{"formula": "OH-covered bixbyite In₂O₃(111), bridging OH site density 3.4 per nm²", "case": "reaction O-H* + WF6 → O-WF5* + HF (first ligand exchange), 1.78 nm² cell", "xc": "RPBE//r2SCAN+rVV10", "remark": "r2SCAN+rVV10 missed its lab check on barriers; other bonds change too", "activation energy from the adsorbed state [eV]": 0.23, "apparent activation energy (TS relative to the separated reactants) [eV]": -0.04, "activation energy of the reverse reaction starting from the adsorbed products [eV]": 0.75, "energetic span of the reaction path, desorption included (largest rise from any state to a later one) [eV]": 0.54}
{"formula": "clean Cu(111)", "case": "reaction NMe2* → MeN=CH2* + H* (ligand's decomposition on a metal; following HNMe2 → NMe2* + H), 0.88 nm² cell", "xc": "rev-vdW-DF2//r2SCAN+rVV10", "activation energy [eV]": 1.00, "Ea,rev [eV]": 0.84}
{"formula": "TiN(111), with a full layer of NH in the places of the next N", "case": "etch step *NH + HF(g) → F (on 1 Ti) + *NH-H (HF splitting its H-F bond), 0.93 nm² cell", "xc": "r2SCAN+rVV10", "remark": "not checked against measurements; a lower path may exist; a surface atom is also pulled from its site", "activation energy from the adsorbed state [eV]": 0.79, "energy of the transition state relative to the isolated reactants [eV]": 0.29, "reverse reaction barrier [eV]": 0.73}
{"formula": "Si₀.₅Ge₀.₅(100)-(2×1), with one Cl on each dimer atom", "case": "etch step (*Ge)GeCl3 + *Ge-Cl → *Ge + *Ge + GeCl4(g) (GeCl4 leaving, with a neighbour's Cl; once the site has reacted with 2 Cl2), at a site where one Ge atom starts bonded to Cl at 2.17, Cl at 2.17, Cl at 2.18, Ge at 2.57 Å, 1.22 nm² cell", "xc": "r2SCAN+rVV10", "remark": "this method missed its lab check on barriers; a lower path may exist; includes the strain of a crowded layer; one random arrangement of the alloy", "activation barrier from an intermediate [eV]": 0.56, "Ea,rev (from the adsorbed products) [eV]": 0.81}
{"formula": "hydroxylated α-cristobalite SiO₂(101) with 4.9 single silanols per nm²", "case": "reaction O-WCl4* + NH3 → O-WCl3(NH2)* + HCl (co-reactant's ligand exchange; following O-H* + WCl5 → O-WCl4* + HCl; the grafted W is bonded to one O and one OH of the surface), 1.63 nm² cell", "xc": "r2SCAN+rVV10", "remark": "this method missed its lab check on barriers; a lower path may exist; the saddle may be that of another motion", "activation energy from the adsorbed state [eV]": 1.67, "apparent activation energy (TS relative to the separated reactants) [eV]": -0.01, "activation energy of the reverse reaction starting from the adsorbed products [eV]": 0.32, "energetic span of the reaction path, desorption included (largest rise from any state to a later one) [eV]": 1.85}
{"formula": "non-crystalline Si₂N₂O", "case": "reaction Si-N + CH3OH → Si-OCH3 + H-N of one molecule with one Si-N bond, at the bond with the lowest transition state found", "xc": "r2SCAN+rVV10", "remark": "barely checked against measurements; a learned potential made the glass; probably about 0.2 eV too low, to judge by coupled cluster on molecules; the attacked bond doesn't fully break; includes the molecule's move from another atom, where it may react more easily", "Ea (from the molecule's lowest state next to the bond) [eV]": 1.05}
{"formula": "clean (112̄0) surface of 4H-SiC", "case": "etch step CF3I(g) → CF2 (near the surface, with no covalent bond to it) + F (on 1 Si) + I (on 1 C and 1 Si) (CF3I breaking its C-I bond), 1.07 nm² cell", "xc": "ωB97M-V//r2SCAN+rVV10", "remark": "not checked against measurements", "activation energy from the adsorbed state [eV]": 0.43, "energy of the transition state relative to the isolated reactants [eV]": -0.43, "reverse reaction barrier [eV]": 1.31}
{"formula": "bare zinc-blende ZnS(110)", "case": "etch step *ZnCl + HCl(g) → *ZnCl-Cl + H (on 1 S) (HCl splitting its H-Cl bond; once the site has reacted with 1 HCl), 1.22 nm² cell", "xc": "HSE06-D3(BJ)//r2SCAN+rVV10", "remark": "not checked against measurements; a barrierless path may exist; a higher saddle may lie on the way; the saddle covers only a later part of the step", "activation energy from the adsorbed state [eV]": 0.43, "energy of the transition state relative to the isolated reactants [eV]": -0.25}
{"formula": "β-Si₃N₄(101̄0) with NH₂ and NH coverages of 4.5 and 4.5 nm⁻²", "case": "etch step (*N)Si(OH)3 + H2O(g) → *NH + Si(OH)4(g) (H2O breaking the last Si-N back bond; once the site has reacted with 2 H2O; the site also has a dative bond to *NH2), 1.32 nm² cell", "xc": "RPBE//r2SCAN+rVV10", "remark": "r2SCAN+rVV10 missed its lab check on barriers; a barrierless path may exist; a higher saddle may lie on the way; a lower path may exist", "activation energy from the adsorbed state [eV]": 1.20, "E(TS) − E(separated reactants) [eV]": 0.89, "reverse barrier height measured from the adsorbed product state [eV]": 2.30, "overall reaction barrier, taken as the greatest climb from any state to a later one on the energy profile including desorption [eV]": 1.20}
{"formula": "Ge(111) terminated by one H atom per outermost Ge atom", "case": "reaction Ge-H* + TiCl4 → Ge-TiCl3* + HCl (ligand exchange on a hydrogen-ended surface), 1.25 nm² cell", "xc": "RPBE//r2SCAN+rVV10", "remark": "not checked against measurements", "activation energy from the adsorbed state [eV]": 2.02, "apparent activation energy (TS relative to the separated reactants) [eV]": 2.22, "activation energy of the reverse reaction starting from the adsorbed products [eV]": 0.78, "energetic span of the reaction path, desorption included (largest rise from any state to a later one) [eV]": 2.22}
{"formula": "clean InAs(110)", "case": "etch step (*As)2(*AsBr)InBr → the surface without it + InBr(g) (InBr leaving; once the site has reacted with 1 Br2), 1.57 nm² cell", "xc": "HSE06-D3(BJ)//r2SCAN+rVV10", "remark": "not checked against measurements; the products lie above the transition state; the saddle covers only part of the step", "activation energy [eV]": 2.29, "effective barrier including desorption, defined as the largest rise from any state to a later state [eV]": 2.84}
{"formula": "dimerized Si(100)-(2×1) with one terminal Si-H bond per dimer atom", "case": "etch step (*Si)2(*SiH)Si• + PF5(g) → (*Si)2(*SiH)SiF + PF4(g) (the dangling bond taking F from PF5), 1.18 nm² cell", "xc": "HSE06-D3(BJ)//r2SCAN+rVV10", "remark": "this method missed its lab check on barriers; other bonds change too; semilocal DFT tends to lower or remove radicals' barriers", "activation energy from the adsorbed state [eV]": 0.51, "E(TS) − E(separated reactants) [eV]": 0.26, "reverse barrier height measured from the adsorbed product state [eV]": 0.78, "overall reaction barrier, taken as the greatest climb from any state to a later one on the energy profile including desorption [eV]": 0.51}